First-principles data

ordered In₀.₅Al₀.₅N [P3m1, trigonal] (+0.8% biaxial strain in the (0001) plane) was studied in AM05, where its volume equals 13.2 A^3/atom.

zinc-blende Si₀.₅Ge₀.₅ [F4̄3m, cubic] (+0.5% biaxial strain in the (001) plane) was studied in Tersoff (force field), where its volume equals 21.4 A^3/atom.